Formula; Symmetry; Case; Theory; Remark; Valence band maximum below the vacuum level [eV]; experiment
CsCl; -; (001)-oriented slab, approx. thickness 14 Å, Rb instead of the outermost Cs; HSE06; -; 6.99; -
Ga3Al2P5; I-4m2; (100) facet, 3.9 Å thick; LDA; -; 5.96; -
Sn3S2Se4; R3; isolated sheet, 1 monolayer; r²SCAN+rVV10; doubtful; 6.57; -
GeSe2; Fdd2; (010) facet, 15.7 Å thick; TPSS; -; 5.87; -
BiScSb2Te6; Cm; isolated sheet, 3-layer; LDA; doubtful; 5.73; -
SiGe; Pmma; (001) facet, H-terminated 5.6 Å slab; HSE06@PBE; -; 5.65; -
ilmenite-type NbLiO3; -; (0001) facet, 14.2 Å thick; PBE+D2; -; 6.71; -
alpha-quartz GeO2; P3121; (0001) surface, 5.6 Å film; HSE06@PBE; -; 9.33; -
AlInAs2; P3m1; (11-20) facet, 10.4 Å thick; LDA; -; 5.24; -
TiGeCSi; P3m1; (11-20) facet, 7.3 Å thick; PBEsol; -; 4.49; -
ZnK4P2; R-3m; (11-20) facet, 8.5 Å thick; PBE; -; 2.77; -
NaC; I41/acd; (110) facet, 7.2 Å thick; HSE06@PBE; -; 5.86; -
hübnerite (WMnO4); -; (001) facet, 5.0 Å thick; PBE; -; 5.85; -
GaBN2; R3m; (11-20) surface, 4.3 Å film; PBEsol; -; 5.03; -
Al3As2Sb; Imm2; (100) facet, 10.3 Å thick; PBE; -; 5.15; -
SnGeO4; Pmn21; (010) facet, 9.3 Å thick; HSE06@PBE; -; 9.48; -
low cristobalite (SiO2); -; (100) facet, 10.1 Å thick; revTPSS; -; 7.08; SiO2 (amorphous): ionisation energy 9.4 eV
LuYCl6; -; Te_Cl defect in a sheet, 1 in every 24 substituted; PBEsol; -; 6.56; -
CaMgSi; -; (010) film, about 9 Å thick; HSE06; -; 3.46; -
PtSnSe4; -; isolated sheet; rev-vdW-DF2; -; 5.70; -
orpiment (As2S3); P21/c; sheet, 2 layers; rev-vdW-DF2; -; 5.92; -
open-framework Si (Si24); -; (001) facet, H-terminated 12.7 Å slab; r2SCAN; -; 4.52; -
SrBaO2; -; (11-20)-oriented slab, thickness ≈ 8 Å, indexed as {110} in the underlying cubic cell, Mg substituted for the outermost Ba; HSE06@PBE; -; 4.97; -
AlTe; -; sheet; LDA; -; 5.03; -